Calculated properties

| compound | system | method | remark | log10 of the rate of crossing the barrier in s⁻¹ (from the gas at 1 Torr, per free site, 100 °C) | log10 of the rate of crossing the barrier in s⁻¹ (from the gas at 1 Torr, per free site, 200 °C) | log10 of the rate of crossing the barrier in s⁻¹ (from the gas at 1 Torr, per free site, 300 °C) | log10 of the rate of crossing the barrier in s⁻¹ (from the gas at 1 Torr, per free site, 400 °C) | log10 of the rate constant of crossing the barrier in s⁻¹ (from the adsorbed state, 100 °C) | log10 of the rate constant of crossing the barrier in s⁻¹ (from the adsorbed state, 200 °C) |
|---|---|---|---|---|---|---|---|---|---|
| α-cristobalite SiO$_{2}$(101) with a single-silanol density of 4.9 nm⁻² | reaction O-BCl2* + H2O2 → O-BCl(OOH)* + HCl (co-reactant's ligand exchange; following O-H* + BCl3 → O-BCl2* + HCl; the grafted B is bonded to one O of the surface), 1.63 nm² surface cell | transition-state theory on HSE06-D3(BJ)//r²SCAN+rVV10 with a CCSD(T) cluster correction | r2SCAN+rVV10 missed its lab check on barriers | 3.6 | 2.7 | 2.1 | 1.8 | 6.8 | 8.0 |